Relaxed structures from a DFT study of Be on Al's site at the threading edge (a-type) dislocation in AlN (P63mc)

They can include metastable forms and reference structures, such as a clean host or a free molecule. Learned potentials proposed many of the starting structures, and made any amorphous part.

The defect in the dipole's cell (Al339BeN340, net moment 1 μB), relaxed in r2SCAN:
680
Lattice="26.4386 0 -0.0002 1.6211 26.9622 -0.0001 0 0 9.9566" pbc="T T T"
Al 23.7 13.55 0.002
Al 25.13 16.318 0.007
Al 21.191 19.209 0.018
Al 26.253 19.271 0.016
Be 23.663 18.472 0.159
N 19.977 22.022 1.734
N 8.999 9.063 1.822
N 23.608 18.904 1.763
N 18.889 0.203 1.891
N 22.156 0.152 1.894
N 25.448 0.234 1.897
N 2.338 0.403 1.896
N 15.571 0.382 1.889
N 5.665 0.581 1.896
N 12.251 0.578 1.892
N 8.96 0.665 1.896
N 20.547 2.827 1.891
N 23.78 2.825 1.894
N 0.61 2.916 1.896
N 17.3 2.917 1.892
N 3.927 3.083 1.897
N 13.999 3.096 1.894
N 7.29 3.296 1.899
N 10.643 3.308 1.898
N 18.994 5.532 1.892
N 22.174 5.48 1.891
N 25.36 5.51 1.894
N 2.145 5.626 1.898
N 15.788 5.661 1.896
N 5.438 5.841 1.905
N 12.504 5.881 1.904
N 8.989 6.25 1.931
N 20.66 8.196 1.885
N 23.724 8.175 1.886
N 17.622 8.311 1.884
N 26.781 8.255 1.887
N 3.346 8.439 1.883
N 14.641 8.501 1.88
N 6.228 8.728 1.859
N 11.776 8.777 1.855
N 22.205 10.88 1.881
N 25.194 10.915 1.882
N 19.229 10.982 1.88
N 1.705 11.093 1.883
N 16.299 11.187 1.88
N 4.608 11.351 1.876
N 13.394 11.409 1.871
N 7.5 11.614 1.86
N 10.495 11.633 1.858
N 20.744 13.629 1.874
N 23.695 13.566 1.877
N 26.618 13.741 1.883
N 17.85 13.883 1.882
N 3.079 14.004 1.883
N 14.928 14.078 1.875
N 6.003 14.228 1.874
N 8.998 14.313 1.87
N 11.996 14.259 1.87
N 22.234 16.202 1.85
N 25.116 16.351 1.885
N 19.406 16.578 1.887
N 1.546 16.66 1.888
N 16.467 16.754 1.875
N 4.487 16.869 1.882
N 13.513 16.912 1.874
N 7.484 16.98 1.878
N 10.508 16.993 1.875
N 21.063 19.316 1.923
N 26.358 19.305 1.896
N 18.099 19.407 1.859
N 2.87 19.498 1.886
N 5.906 19.623 1.883
N 15.108 19.559 1.872
N 8.981 19.676 1.88
N 12.059 19.654 1.877
N 23.997 21.754 1.886
N 27.347 22.024 1.892
N 16.891 22.144 1.868
N 4.156 22.197 1.892
N 7.362 22.302 1.888
N 10.544 22.33 1.885
N 13.716 22.275 1.879
N 22.123 24.424 1.897
N 25.466 24.497 1.903
N 18.759 24.635 1.88
N 2.379 24.697 1.896
N 15.446 24.839 1.884
N 5.683 24.865 1.894
N 8.946 24.962 1.891
N 12.187 24.955 1.888
Al 22.728 20.412 2.446
Al 18.409 21.163 2.419
Al 20.394 23.731 2.442
Al 17.042 23.926 2.449
Al 18.91 2.018 2.468
Al 22.162 1.964 2.471
Al 25.429 2.037 2.474
Al 2.299 2.196 2.475
Al 15.616 2.186 2.468
Al 5.637 2.383 2.475
Al 12.288 2.386 2.47
Al 8.967 2.48 2.473
Al 20.573 4.628 2.475
Al 23.772 4.624 2.477
Al 0.556 4.71 2.479
Al 17.365 4.719 2.474
Al 3.828 4.871 2.481
Al 14.105 4.891 2.476
Al 7.181 5.083 2.502
Al 10.744 5.106 2.494
Al 19.104 7.33 2.481
Al 22.187 7.276 2.481
Al 25.278 7.305 2.483
Al 1.912 7.417 2.486
Al 16.057 7.457 2.481
Al 4.916 7.608 2.487
Al 13.077 7.649 2.483
Al 7.755 7.918 2.49
Al 10.266 7.951 2.494
Al 20.69 9.987 2.483
Al 23.71 9.964 2.484
Al 26.72 10.047 2.485
Al 17.703 10.109 2.481
Al 3.24 10.236 2.483
Al 14.767 10.304 2.477
Al 6.141 10.507 2.476
Al 11.869 10.551 2.474
Al 9.002 10.763 2.473
Al 22.205 12.656 2.485
Al 25.2 12.693 2.487
Al 19.233 12.768 2.482
Al 1.702 12.886 2.485
Al 16.325 12.991 2.477
Al 4.607 13.142 2.479
Al 13.408 13.197 2.475
Al 7.52 13.366 2.479
Al 10.485 13.384 2.477
Al 23.711 15.32 2.493
Al 20.731 15.392 2.488
Al 26.632 15.522 2.494
Al 17.873 15.688 2.476
Al 3.078 15.799 2.483
Al 14.944 15.87 2.474
Al 6.013 16.003 2.481
Al 11.99 16.033 2.475
Al 8.999 16.083 2.478
Al 22.243 17.912 2.469
Al 25.069 18.123 2.48
Al 19.519 18.397 2.468
Al 1.458 18.456 2.486
Al 16.559 18.544 2.465
Al 4.421 18.653 2.48
Al 13.557 18.697 2.469
Al 7.456 18.761 2.476
Al 10.514 18.774 2.473
Al 25.814 21.03 2.464
Al 2.593 21.267 2.47
Al 15.262 21.342 2.453
Al 5.789 21.404 2.472
Al 12.114 21.439 2.466
Al 8.959 21.461 2.47
Al 23.827 23.572 2.461
Al 27.2 23.803 2.47
Al 4.071 23.98 2.472
Al 7.334 24.091 2.471
Al 10.562 24.121 2.468
Al 13.786 24.065 2.462
Al 22.14 26.268 2.462
Al 25.438 26.312 2.469
Al 18.813 26.447 2.453
Al 2.331 26.487 2.473
Al 15.491 26.636 2.462
Al 5.655 26.658 2.472
Al 8.947 26.762 2.47
Al 12.209 26.756 2.467
N 7.722 7.833 4.344
N 10.296 7.853 4.345
N 9.005 10.732 4.331
N 22.241 17.862 4.326
N 18.449 21.182 4.342
N 18.908 2.039 4.38
N 22.161 1.983 4.382
N 25.432 2.062 4.384
N 2.302 2.226 4.386
N 15.613 2.215 4.379
N 5.643 2.412 4.389
N 12.285 2.412 4.386
N 8.968 2.503 4.388
N 20.574 4.64 4.379
N 23.771 4.638 4.38
N 0.554 4.728 4.383
N 17.369 4.733 4.38
N 3.825 4.894 4.387
N 14.11 4.91 4.384
N 7.203 5.12 4.393
N 10.735 5.134 4.392
N 19.11 7.326 4.373
N 22.187 7.277 4.374
N 25.275 7.306 4.375
N 1.899 7.412 4.373
N 16.073 7.445 4.37
N 4.886 7.585 4.366
N 13.11 7.621 4.363
N 20.687 9.976 4.371
N 23.711 9.956 4.372
N 26.726 10.035 4.372
N 17.696 10.09 4.369
N 3.246 10.218 4.37
N 14.763 10.281 4.367
N 6.147 10.479 4.358
N 11.866 10.521 4.355
N 22.203 12.642 4.369
N 19.217 12.745 4.367
N 25.211 12.677 4.37
N 1.716 12.869 4.373
N 16.311 12.966 4.368
N 4.622 13.12 4.368
N 13.395 13.175 4.363
N 7.53 13.346 4.355
N 10.479 13.364 4.353
N 23.718 15.299 4.367
N 20.714 15.363 4.366
N 26.637 15.512 4.378
N 17.856 15.658 4.366
N 3.089 15.779 4.373
N 14.933 15.852 4.365
N 6.021 15.988 4.367
N 11.983 16.019 4.362
N 8.999 16.072 4.363
N 25.051 18.12 4.354
N 19.498 18.345 4.356
N 1.45 18.437 4.379
N 16.561 18.536 4.363
N 4.42 18.645 4.376
N 13.556 18.69 4.366
N 7.456 18.758 4.372
N 10.513 18.771 4.368
N 22.617 20.54 4.376
N 25.778 21.048 4.405
N 2.581 21.278 4.39
N 15.273 21.348 4.366
N 5.785 21.414 4.382
N 12.117 21.446 4.372
N 8.96 21.47 4.376
N 23.82 23.601 4.389
N 20.38 23.736 4.353
N 27.196 23.831 4.388
N 4.071 24.005 4.385
N 17.047 23.951 4.369
N 7.336 24.111 4.381
N 10.564 24.137 4.378
N 13.788 24.082 4.374
N 22.132 26.284 4.382
N 25.439 26.34 4.386
N 2.333 26.52 4.386
N 18.808 26.483 4.367
N 5.659 26.688 4.386
N 15.489 26.664 4.378
N 8.95 26.786 4.384
N 12.208 26.778 4.381
Al 5.427 5.851 4.942
Al 12.518 5.889 4.936
Al 8.993 6.308 4.862
Al 9.001 9.005 4.943
Al 18.886 0.236 4.954
Al 22.159 0.178 4.957
Al 25.453 0.265 4.961
Al 2.341 0.434 4.962
Al 15.561 0.422 4.954
Al 5.667 0.606 4.96
Al 12.247 0.603 4.955
Al 8.96 0.685 4.957
Al 20.548 2.848 4.959
Al 23.783 2.846 4.961
Al 0.612 2.942 4.961
Al 17.299 2.942 4.956
Al 3.927 3.111 4.96
Al 13.997 3.123 4.954
Al 7.29 3.325 4.952
Al 10.642 3.333 4.95
Al 19 5.542 4.96
Al 22.175 5.491 4.963
Al 25.358 5.523 4.962
Al 2.136 5.639 4.959
Al 15.799 5.67 4.954
Al 20.661 8.194 4.968
Al 23.724 8.175 4.969
Al 17.625 8.302 4.966
Al 26.779 8.252 4.969
Al 3.34 8.427 4.968
Al 14.649 8.483 4.964
Al 6.232 8.695 4.958
Al 11.772 8.739 4.956
Al 22.204 10.87 4.974
Al 25.2 10.906 4.975
Al 19.221 10.966 4.971
Al 1.714 11.08 4.972
Al 16.289 11.165 4.965
Al 4.621 11.33 4.967
Al 13.383 11.385 4.963
Al 7.513 11.586 4.963
Al 10.486 11.604 4.962
Al 20.734 13.607 4.977
Al 23.702 13.552 4.98
Al 26.628 13.731 4.977
Al 17.834 13.854 4.966
Al 3.095 13.984 4.972
Al 14.914 14.055 4.965
Al 6.018 14.207 4.968
Al 11.983 14.239 4.965
Al 8.999 14.297 4.964
Al 22.234 16.181 4.99
Al 25.11 16.36 4.985
Al 19.389 16.531 4.968
Al 1.555 16.642 4.98
Al 16.46 16.734 4.966
Al 4.492 16.852 4.973
Al 13.504 16.897 4.965
Al 7.486 16.97 4.969
Al 10.504 16.983 4.966
Al 23.558 18.942 5.009
Al 21.076 19.107 4.982
Al 26.327 19.275 4.993
Al 18.117 19.388 4.973
Al 2.853 19.487 4.98
Al 15.111 19.549 4.963
Al 5.899 19.62 4.972
Al 8.979 19.675 4.967
Al 12.058 19.65 4.964
Al 23.992 21.778 4.987
Al 27.337 22.038 4.977
Al 4.15 22.211 4.969
Al 16.884 22.16 4.957
Al 7.36 22.314 4.965
Al 10.544 22.339 4.962
Al 13.718 22.284 4.958
Al 22.137 24.457 4.955
Al 25.474 24.53 4.962
Al 2.38 24.725 4.965
Al 18.726 24.707 4.953
Al 5.684 24.888 4.964
Al 15.438 24.865 4.954
Al 8.947 24.981 4.961
Al 12.186 24.973 4.957
Al 19.921 22.091 5.06
N 6.228 8.728 6.838
N 11.775 8.778 6.834
N 8.999 9.063 6.8
N 13.394 11.409 6.85
N 7.5 11.614 6.838
N 10.495 11.633 6.836
N 8.997 14.313 6.848
N 11.995 14.259 6.849
N 22.24 16.232 6.85
N 21.031 19.204 6.844
N 18.1 19.411 6.849
N 20.07 21.985 6.84
N 18.885 0.212 6.869
N 22.155 0.157 6.872
N 25.448 0.236 6.875
N 2.338 0.403 6.875
N 15.567 0.393 6.867
N 5.665 0.58 6.875
N 12.25 0.58 6.871
N 8.96 0.665 6.874
N 20.547 2.83 6.87
N 23.781 2.826 6.872
N 0.61 2.917 6.874
N 17.299 2.921 6.87
N 3.927 3.083 6.876
N 13.997 3.099 6.872
N 7.29 3.296 6.877
N 10.643 3.309 6.876
N 18.994 5.533 6.87
N 22.174 5.481 6.87
N 25.361 5.511 6.872
N 2.145 5.627 6.877
N 15.788 5.662 6.874
N 5.438 5.841 6.884
N 12.503 5.883 6.882
N 8.989 6.25 6.91
N 20.661 8.198 6.864
N 23.724 8.177 6.865
N 17.622 8.312 6.863
N 26.781 8.257 6.865
N 3.345 8.44 6.861
N 14.641 8.501 6.858
N 22.205 10.883 6.859
N 25.193 10.919 6.86
N 19.23 10.984 6.859
N 1.703 11.097 6.861
N 16.298 11.186 6.859
N 4.607 11.352 6.854
N 20.746 13.635 6.855
N 23.695 13.575 6.854
N 26.612 13.752 6.861
N 17.847 13.878 6.86
N 3.078 14.006 6.862
N 14.927 14.078 6.854
N 6.003 14.228 6.853
N 25.102 16.393 6.859
N 19.391 16.564 6.86
N 1.547 16.664 6.868
N 16.465 16.755 6.854
N 4.485 16.869 6.86
N 13.511 16.913 6.853
N 7.483 16.98 6.856
N 10.507 16.993 6.853
N 23.584 19.049 6.871
N 26.344 19.298 6.875
N 2.862 19.497 6.866
N 5.903 19.622 6.863
N 15.107 19.56 6.852
N 8.98 19.676 6.859
N 12.058 19.654 6.856
N 23.953 21.787 6.908
N 27.33 22.019 6.882
N 16.9 22.143 6.852
N 4.151 22.195 6.872
N 7.361 22.302 6.867
N 10.545 22.329 6.864
N 13.72 22.274 6.86
N 22.118 24.442 6.869
N 25.464 24.505 6.88
N 2.376 24.695 6.876
N 18.744 24.67 6.857
N 15.445 24.841 6.863
N 5.682 24.864 6.872
N 8.946 24.962 6.87
N 12.188 24.955 6.867
Al 18.909 2.022 7.447
Al 22.162 1.967 7.449
Al 15.614 2.191 7.448
Al 12.288 2.387 7.449
Al 16.561 18.548 7.449
Al 13.558 18.698 7.449
Al 22.424 20.555 7.421
Al 25.758 21.023 7.449
Al 18.463 21.178 7.429
Al 15.272 21.343 7.44
Al 12.116 21.439 7.446
Al 8.959 21.461 7.449
Al 20.378 23.719 7.422
Al 17.048 23.93 7.432
Al 7.334 24.09 7.45
Al 10.562 24.12 7.447
Al 13.787 24.065 7.442
Al 22.134 26.274 7.441
Al 25.437 26.316 7.448
Al 18.808 26.456 7.445
Al 15.492 26.638 7.443
Al 8.946 26.762 7.449
Al 12.209 26.756 7.446
Al 25.43 2.038 7.452
Al 2.299 2.196 7.454
Al 5.637 2.382 7.453
Al 8.967 2.48 7.451
Al 20.573 4.63 7.454
Al 23.772 4.625 7.455
Al 0.556 4.711 7.457
Al 17.365 4.721 7.453
Al 3.828 4.871 7.46
Al 14.104 4.892 7.455
Al 7.18 5.084 7.481
Al 10.744 5.106 7.473
Al 19.105 7.331 7.459
Al 22.187 7.277 7.459
Al 25.278 7.306 7.461
Al 1.911 7.418 7.464
Al 16.057 7.458 7.46
Al 4.915 7.609 7.465
Al 13.077 7.649 7.461
Al 7.754 7.919 7.469
Al 10.266 7.951 7.472
Al 20.691 9.989 7.461
Al 23.71 9.966 7.463
Al 26.719 10.05 7.463
Al 17.703 10.11 7.46
Al 3.239 10.238 7.461
Al 14.767 10.304 7.456
Al 6.141 10.508 7.455
Al 11.869 10.552 7.452
Al 9.002 10.763 7.451
Al 22.207 12.661 7.464
Al 25.199 12.698 7.465
Al 19.234 12.771 7.461
Al 1.698 12.892 7.462
Al 16.324 12.989 7.455
Al 4.606 13.142 7.458
Al 13.407 13.197 7.453
Al 7.519 13.366 7.457
Al 10.484 13.384 7.456
Al 23.713 15.332 7.47
Al 20.732 15.405 7.463
Al 26.62 15.539 7.463
Al 17.868 15.682 7.457
Al 3.075 15.801 7.464
Al 14.942 15.871 7.452
Al 6.011 16.003 7.459
Al 11.99 16.033 7.454
Al 8.998 16.083 7.456
Al 22.267 17.952 7.494
Al 25.028 18.159 7.515
Al 19.511 18.375 7.467
Al 1.444 18.458 7.474
Al 4.416 18.653 7.46
Al 7.454 18.761 7.455
Al 10.513 18.774 7.452
Al 2.581 21.266 7.452
Al 5.786 21.403 7.451
Al 23.813 23.594 7.45
Al 27.192 23.801 7.45
Al 4.069 23.979 7.451
Al 2.329 26.487 7.451
Al 5.654 26.658 7.451
N 16.073 7.445 9.348
N 4.887 7.585 9.344
N 13.111 7.62 9.341
N 7.722 7.833 9.323
N 10.296 7.853 9.323
N 20.687 9.977 9.349
N 17.698 10.093 9.348
N 3.248 10.216 9.348
N 14.764 10.282 9.346
N 6.147 10.48 9.336
N 11.867 10.521 9.333
N 9.005 10.733 9.309
N 22.202 12.642 9.347
N 25.211 12.675 9.349
N 19.223 12.752 9.346
N 1.72 12.863 9.35
N 16.314 12.969 9.347
N 4.622 13.121 9.346
N 13.397 13.176 9.341
N 7.53 13.347 9.333
N 10.48 13.364 9.331
N 23.718 15.293 9.342
N 20.727 15.383 9.338
N 26.652 15.492 9.346
N 17.87 15.665 9.35
N 14.939 15.855 9.344
N 6.02 15.989 9.345
N 11.986 16.02 9.341
N 9 16.073 9.341
N 16.586 18.538 9.344
N 13.566 18.692 9.345
N 10.516 18.772 9.347
N 21.978 20.922 9.332
N 18.507 21.182 9.331
N 15.294 21.349 9.349
N 20.399 23.754 9.337
N 17.058 23.947 9.348
N 18.906 2.038 9.359
N 22.163 1.986 9.361
N 25.432 2.062 9.362
N 2.301 2.225 9.364
N 15.614 2.21 9.36
N 5.643 2.411 9.368
N 12.286 2.41 9.365
N 8.968 2.503 9.367
N 20.574 4.64 9.358
N 23.772 4.638 9.359
N 0.554 4.728 9.361
N 17.368 4.732 9.358
N 3.825 4.894 9.365
N 14.111 4.908 9.363
N 7.203 5.12 9.371
N 10.736 5.133 9.37
N 19.11 7.326 9.351
N 22.187 7.277 9.353
N 25.274 7.305 9.353
N 1.899 7.411 9.351
N 23.711 9.956 9.35
N 26.726 10.034 9.35
N 3.088 15.783 9.353
N 22.337 17.941 9.357
N 25.031 18.066 9.376
N 1.42 18.447 9.363
N 19.571 18.358 9.36
N 4.41 18.647 9.355
N 7.454 18.758 9.35
N 25.716 21.043 9.375
N 2.567 21.279 9.368
N 5.782 21.414 9.36
N 12.123 21.446 9.351
N 8.96 21.47 9.355
N 23.808 23.612 9.378
N 27.188 23.828 9.367
N 4.069 24.004 9.363
N 7.336 24.111 9.36
N 10.565 24.137 9.356
N 13.792 24.081 9.353
N 22.136 26.296 9.362
N 25.438 26.339 9.366
N 2.332 26.517 9.364
N 18.811 26.467 9.359
N 5.659 26.687 9.364
N 15.491 26.66 9.357
N 8.95 26.785 9.362
N 12.209 26.777 9.359
Al 8.993 6.308 9.84
Al 20.296 21.915 9.78
Al 18.885 0.232 9.93
Al 22.16 0.18 9.935
Al 25.452 0.263 9.939
Al 2.341 0.433 9.94
Al 15.567 0.41 9.931
Al 5.667 0.606 9.938
Al 12.249 0.6 9.933
Al 8.96 0.684 9.935
Al 20.548 2.847 9.937
Al 23.783 2.847 9.939
Al 0.612 2.941 9.94
Al 17.299 2.941 9.934
Al 3.927 3.111 9.938
Al 13.998 3.12 9.933
Al 7.291 3.324 9.93
Al 10.643 3.333 9.928
Al 18.999 5.542 9.938
Al 22.175 5.491 9.941
Al 25.358 5.523 9.941
Al 2.137 5.639 9.937
Al 15.799 5.67 9.932
Al 5.427 5.851 9.92
Al 12.519 5.889 9.915
Al 20.661 8.194 9.946
Al 23.724 8.175 9.947
Al 17.626 8.303 9.944
Al 26.779 8.252 9.947
Al 3.341 8.426 9.946
Al 14.649 8.484 9.942
Al 6.232 8.695 9.936
Al 11.772 8.739 9.934
Al 9.002 9.005 9.921
Al 19.223 10.97 9.948
Al 16.29 11.166 9.944
Al 4.621 11.33 9.945
Al 13.384 11.385 9.942
Al 7.513 11.586 9.941
Al 10.486 11.605 9.94
Al 17.839 13.86 9.945
Al 3.094 13.985 9.949
Al 14.917 14.057 9.943
Al 6.018 14.208 9.946
Al 11.985 14.239 9.943
Al 8.999 14.298 9.943
Al 22.245 16.212 9.947
Al 19.407 16.552 9.947
Al 16.47 16.738 9.943
Al 13.509 16.898 9.943
Al 7.486 16.97 9.947
Al 10.506 16.984 9.944
Al 18.163 19.399 9.929
Al 5.894 19.62 9.949
Al 15.129 19.551 9.938
Al 8.979 19.675 9.944
Al 12.064 19.65 9.941
Al 23.899 21.765 9.926
Al 27.309 22.03 9.939
Al 16.945 22.147 9.917
Al 4.143 22.209 9.945
Al 7.359 22.313 9.943
Al 10.547 22.338 9.939
Al 13.731 22.281 9.933
Al 22.126 24.467 9.923
Al 25.467 24.524 9.94
Al 2.376 24.721 9.942
Al 18.764 24.655 9.918
Al 5.683 24.887 9.942
Al 15.449 24.856 9.929
Al 8.947 24.98 9.939
Al 12.188 24.971 9.935
Al 22.204 10.871 9.952
Al 25.2 10.904 9.953
Al 1.716 11.076 9.95
Al 20.74 13.62 9.952
Al 26.634 13.72 9.955
Al 1.548 16.647 9.954
Al 4.491 16.854 9.952
Al 2.834 19.487 9.955
